DFT results

Crystal; System; Method; Remark; Harmonic wavenumber [cm-1]
α-cristobalite SiO2(101) with 4.9 single silanols per nm²; band of the antisymmetric Al-O stretch of OH bonded to Al (one mode per cell) at the reacting site before the step Al-O-H* + HfCl4 → Al-O-HfCl3* + HCl (earlier: AlMe3 monomer binds at O-H and loses Me as CH4, then H2O replaces the grafted group's Me with OH, releasing CH4 (twice)), 1.6 nm² cell; rev-vdW-DF2; such values missed their lab check in r2SCAN+rVV10; 847